First-principles data

amorphous 2:1:3 indium-gallium-zinc oxide, Ga atom (bonded to 4 O; 3.85 Å from the defect) at an O vacancy (charge 0; the missing O was bonded to 2 In and 1 Zn; nearest metals Zn at 1.3 Å, In at 2.1 Å, In at 2.2 Å, Ga at 2.9 Å and Ga at 3.0 Å) / LAK on r²SCAN geometries (remark: such values missed their lab check; a learned potential made the glass) / quadrupole coupling C_Q of ⁷¹Ga: -7.6 MHz
a-SiOC (9 at.% C, H-free, Si₄₂C₁₀O₆₄ supercell), reaction Si-O + H2S → Si-SH + H-O of one molecule with one Si-O bond, for one representative 1.66 Å Si–O bond, attacked Si coordinated by 3 O and 1 C, leaving O by 2 Si, Si–O–Si angle 129° / rev-vdW-DF2 on r²SCAN+rVV10 geometries (remark: not checked against measurements; the glass is a bond-switching model) / energy of the molecule beside the bond before it reacts (relative to the free gas and the empty glass): -0.41 eV
(0001)-oriented β-Si₃N₄ with 6.0 NH₂ and 6.0 NH surface species per nm², band of the symmetric N-H stretch of weakly hydrogen-bonded NH2 bonded to Hf and Si (the lower in wavenumber of 2 such; one mode per cell) at the reacting site after the step N-HfCl2(NH2)* + NH3 → N-HfCl(NH2)2* + HCl (earlier: HfCl4 binds at N-H and loses Cl as HCl, then NH3 replaces the grafted group's Cl with NH2, releasing HCl), lateral cell size 1.5 nm² / r²SCAN+rVV10 (remark: such values missed their lab check in r2SCAN+rVV10; the product may have lower forms; rough for a hydrogen-bonded group) / anharmonic wavenumber (Morse estimate): 3220 cm-1
gas-phase dissociative ionization e⁻ + V(NHMe)4 → V(NHMe)3 + NHMe⁺ (rearranged) + 2 e⁻ / ωB97M-V//ωB97X-D3(BJ) (remark: not checked against measurements) / thermochemical threshold energy at 0 K: 8.99 eV
amorphous InGaZnO4, reaction Ga-O + NH3 → Ga-NH2 + H-O of one molecule with one Ga-O bond, mean over 3 typical bonds / rev-vdW-DF2 on r²SCAN+rVV10 geometries (remark: barely checked against measurements; a learned potential made the glass; probably about 0.2 eV too low, to judge by coupled cluster on molecules; the search is unsure in glasses with a metal; at some sites the attacked bond doesn't fully break; at some sites it includes a lasting rearrangement of the glass) / transition-state energy (relative to the free gas and the empty glass): 2.49 eV
clean (110) facet of NiAl, ordered monolayer of the phosphonic acid C10H6F17O3P (R-PO(OH)2 → RPO3* + H2, R = 1H,1H,2H,2H-perfluorodecyl), molecular coverage 3.46 nm⁻², 2 per periodic cell / rev-vdW-DF2 (remark: not checked against measurements) / reaction energy per molecule (from the uncoated surface and the gas, negative if favourable): -2.82 eV / reaction energy per area (from the uncoated surface and the gas, negative if favourable): -9.8 eV/nm² / work function of the uncoated surface: 4.92 eV
diamond cubic Si (Fd3̄m, no. 227), Te_Si–Pt_Si pair, charge +1, spin 1/2, about Cs symmetry, nucleus: Si with 4 Si at 2.34 to 2.36 Å, 5.92 Å from the atom with the most spin / PBEsol on HSE06 geometries (remark: rough, as it's sensitive to the k-mesh; the isotropic part lacks core polarization) / isotropic ²⁹Si hyperfine coupling a: -5.44 MHz / axial ²⁹Si hyperfine coupling b (A∥ = a + 2b): -2.18 MHz
amorphous In-Ga-Zn oxide (In:Ga:Zn = 1:2:1), O atom (bonded to 2 In, 1 Ga and 1 Zn at 1.86 to 2.38 Å), defect-free, quenched sample 6 / LAK on r²SCAN geometries (remark: such values missed their lab check; a learned potential made the glass) / quadrupole coupling C_Q of ¹⁷O: -3.37 MHz